{"formula": "Mg3 Se1 Te2", "sg": "P-3m1, trigonal", "xc": "DFT (PBEsol)", "m_e* [m0]": 0.23}
{"formula": "Mo1 Nb2 O8", "sg": "Cmm2, orthorhombic", "xc": "DFT (PBEsol)", "m_e* [m0]": 1.24}